Co2Pd3Zn4 (space group P-3m1) | DFT (r2SCAN) (remark: the magnetic order is undecided) | site magnetic moment (max.) 1.89 Bohr magnetons | net magnetization 0.00 T | absolute DOS spin polarization at E_F 0.00 % | min(E_non-FM) − E_FM -4 meV per magnetic atom
Mn₆Fe₁₇O₃₂ (space group C2/m) | r2SCAN+U | site magnetic moment (max.) 4.11 Bohr magnetons | net magnetization 1.03 T | min(E_non-FM) − E_FM -199.5 meV per magnetic atom
Cu₂Ge₂MoTe₅ (space group P2/c) | r2SCAN+rVV10 | site magnetic moment (max.) 1.83 Bohr magnetons | net magnetization 0.00 T | absolute DOS spin polarization at E_F 0.00 % | min(E_non-FM) − E_FM -4 meV per magnetic atom
BaFe₂O₄ (space group R3̄m) | DFT (r2SCAN) | site magnetic moment (max.) 3.49 Bohr magnetons | net magnetization 0.00 T | min(E_non-FM) − E_FM -466 meV per magnetic atom [experiment: BaFe2O4 (Cmc21): ordered moment 4.58 μB (for Fe)]
Ba₂Sm₂MnFe₃O₁₁ (space group P1) | DFT (r2SCAN) (remark: 4f moments left out; the magnetic order is undecided) | site magnetic moment (max.) 3.66 Bohr magnetons | net magnetization 0.19 T | min(E_non-FM) − E_FM -220 meV per magnetic atom
Ca2AuRuO6 (space group Imma) | LAK (remark: the magnetic order is undecided) | site magnetic moment (max.) 1.61 Bohr magnetons | net magnetization 0.26 T | min(E_non-FM) − E_FM -5 meV per magnetic atom
VSb (space group Cmcm) | r2SCAN+rVV10 | site magnetic moment (max.) 2.17 Bohr magnetons | net magnetization 0.00 T | absolute DOS spin polarization at E_F 0.00 % | min(E_non-FM) − E_FM -194.2 meV per magnetic atom
IrV2O6 (space group P321) | DFT (r2SCAN) | site magnetic moment (max.) 0.66 Bohr magnetons | net magnetization 0.13 T | absolute DOS spin polarization at E_F 100 % | min(E_non-FM) − E_FM 20 meV per magnetic atom
Tl₂NiGeO₅ (space group P2₁/m) | r2SCAN+U | site magnetic moment (max.) 1.68 Bohr magnetons | net magnetization 0.00 T | min(E_non-FM) − E_FM -6.6 meV per magnetic atom
SrTi₃O₄ (space group Cmcm) | r2SCAN+U | site magnetic moment (max.) 0.59 Bohr magnetons | net magnetization 0.00 T
CeY₂H₆ (space group I4/mmm) | DFT (r2SCAN) (remark: the magnetic order is undecided) | site magnetic moment (max.) 0.93 Bohr magnetons | net magnetization 0.00 T | absolute DOS spin polarization at E_F 0.00 % | min(E_non-FM) − E_FM -2 meV per magnetic atom
MgTiTe (space group P3m1) | r2SCAN+rVV10 | site magnetic moment (max.) 0.85 Bohr magnetons | net magnetization 0.03 T | absolute DOS spin polarization at E_F 22 %
LaThC (space group R3m) | r2SCAN+rVV10 | site magnetic moment (max.) 0.11 Bohr magnetons | net magnetization 0.10 T | absolute DOS spin polarization at E_F 8 %
La₂Re₃O₉ (space group I23) | hybrid DFT (HSE06) | site magnetic moment (max.) 0.83 Bohr magnetons | net magnetization 0.00 T
Ca3CuNi2N3 (space group Cccm) | DFT (r2SCAN) | site magnetic moment (max.) 0.65 Bohr magnetons | net magnetization 0.00 T | min(E_non-FM) − E_FM -6.7 meV per magnetic atom
CuGa2VN4 (space group P-3m1) | DFT (r2SCAN) | site magnetic moment (max.) 0.39 Bohr magnetons | net magnetization 0.01 T | absolute DOS spin polarization at E_F 77 % | min(E_non-FM) − E_FM -6 meV per magnetic atom
Cu₂P₂O₇ (space group C2/c) | r2SCAN+rVV10 | site magnetic moment (max.) 0.72 Bohr magnetons | net magnetization 0.00 T | min(E_non-FM) − E_FM -14 meV per magnetic atom
Sc2IrO6 (space group P-31m) | DFT (r2SCAN) (remark: the magnetic order is undecided) | site magnetic moment (max.) 0.96 Bohr magnetons | net magnetization 0.00 T
FeScTaO5 (space group Cmc21) | r2SCAN+U | site magnetic moment (max.) 3.41 Bohr magnetons | min(E_non-FM) − E_FM -17 meV per magnetic atom
CoSnGe (space group P21) | DFT (r2SCAN) | site magnetic moment (max.) 1.11 Bohr magnetons | net magnetization 0.02 T | absolute DOS spin polarization at E_F 27 % | min(E_non-FM) − E_FM -38 meV per magnetic atom
SrTiC (space group P4₂/m) | DFT (r2SCAN) | site magnetic moment (max.) 0.10 Bohr magnetons | net magnetization 0.00 T | absolute DOS spin polarization at E_F 0.00 % | min(E_non-FM) − E_FM -13 meV per magnetic atom
Mn₂InCrS₆ (space group C2/m) | r2SCAN+rVV10 | site magnetic moment (max.) 3.59 Bohr magnetons | net magnetization 0.00 T | absolute DOS spin polarization at E_F 0.00 % | min(E_non-FM) − E_FM -14.9 meV per magnetic atom
AlTiS₃ (space group P1̄) | r2SCAN+rVV10 (remark: the magnetic order is undecided) | site magnetic moment (max.) 0.73 Bohr magnetons | net magnetization 0.00 T | absolute DOS spin polarization at E_F 0.00 % | min(E_non-FM) − E_FM -1 meV per magnetic atom
Ca₂Mn₂N₃H (space group Cmcm) | DFT (r2SCAN) | site magnetic moment (max.) 3.45 Bohr magnetons | net magnetization 0.00 T | min(E_non-FM) − E_FM -555 meV per magnetic atom